{"formula": "oxygen interstitial in a-InGaZnO4", "case": "at a site where it rests at charge 0 as a peroxide ion, with O bonded to Ga at 1.91 Å, In at 2.63 Å, and O bonded to In at 2.17 Å, In at 2.24 Å", "xc": "HISS", "remark": "a learned potential made the glass; not checked against measurements, and a related check on crystals missed; one site in one model; includes a lasting rearrangement of the glass", "transition level below conduction band (0/-2) [eV]": 1.58, "transition level above valence band (0/-2) [eV]": 1.72}